Calculated properties

We ran DFT-r2SCAN on NaLiAu₂F₈ (sodium lithium gold fluoride) [C2/m, no. 12] (+3.6% (001) biaxial strain, out-of-plane dimension fixed) and found that its E_strained − E_unstrained is 9.276 meV per atom and its mean in-plane stress (negative in compression) is 2.608 GPa.
When RbLi₂BiBr₃Cl₃ [P1, no. 1] (+1% equibiaxial strain in (100)) is calculated with DFT-r2SCAN, the E_strained − E_unstrained is 0.465 meV per atom and the mean in-plane stress (negative in compression) is 0.227 GPa.
We ran SevenNet-0+D3(BJ) (machine-learned potential) on HfPtS₄ (hafnium platinum sulfide) [P3̄m1, no. 164] (-1% equibiaxial strain in (0001)) and found that its E_strained − E_unstrained is 1.824 meV per atom and its mean in-plane stress (negative in compression) is -1.514 GPa.
When B-Ta₂O₅ (-1.5% equibiaxial strain in (001)) is calculated with DFT-r2SCAN, the E_strained − E_unstrained is 5.052 meV per atom and the mean in-plane stress (negative in compression) is -4.573 GPa.
We ran r2SCAN+D3(BJ) on NbOClBr₂ [C2, no. 5] (uniaxially strained by -2.4% along [100], zero transverse strain) and found that its E_strained − E_unstrained is 1.166 meV per atom and its applied uniaxial stress (σ > 0 for tension) is -0.649 GPa.
When HfSnO₄ (hafnium tin oxide) [I4̄m2, no. 119] (+0.8% equibiaxial strain in (110)) is calculated with vdW-DF3-opt2, the E_strained − E_unstrained is 0.906 meV per atom and the mean in-plane stress (negative in compression) is 1.345 GPa.
We ran DFT-PBEsol on BeTe (beryllium telluride) [P4₂/mnm, no. 136] (+1% [110] uniaxial strain) and found that its E_strained − E_unstrained is 0.397 meV per atom and its applied uniaxial stress (σ > 0 for tension) is 0.556 GPa.
When PbGe₂Te₃ [Cm, no. 8] (-2% equibiaxial strain in (001)) is calculated with DFT-r2SCAN, the E_strained − E_unstrained is 19.01 meV per atom and the mean in-plane stress (negative in compression) is 1.250 GPa.
When rock-salt CaO [Fm-3m] (-1.5% uniaxial strain along [110]) is calculated with PET-OMat-S+D3(BJ) (machine-learned potential), the E_strained − E_unstrained is 1.789 meV per atom and the applied uniaxial stress (σ > 0 for tension) is -2.758 GPa.
When GaAlS₃ (gallium aluminum sulfide) [Cc, no. 9] (+1% [001] uniaxial strain) is calculated with DFT-PBEsol, the E_strained − E_unstrained is 0.523 meV per atom and the applied uniaxial stress (σ > 0 for tension) is 0.788 GPa.
We ran rVV10 on MgBiSbF₁₂ [P1, no. 1] (-1.5% equibiaxial strain in (001)) and found that its E_strained − E_unstrained is 1.125 meV per atom and its mean in-plane stress (negative in compression) is -0.890 GPa.
When YAlF₆ (yttrium aluminum fluoride) [Fm3̄m, no. 225] (+3% (001) biaxial strain, out-of-plane dimension fixed) is calculated with DFT-PBEsol, the E_strained − E_unstrained is 21.51 meV per atom and the mean in-plane stress (negative in compression) is 6.790 GPa.